First-principles data

1. elementary step Ta(CH3)2Cl2(ad) → Ta(CH3)Cl2(ad) + CH3(ad) on ε-TaN(10-11) terminated by N atoms: rev-vdW-DF2 (remark: an earlier saddle may be higher) Ta-C bond length in the transition state (breaking bond) 3.09 angstrom, transition-state imaginary-mode wavenumber with immobile slab atoms, sign dropped 78 1/cm, transition-state net Bader charge of the adsorbate -0.51 e, ΔE_ZPE‡ for the forward reaction -0.08 eV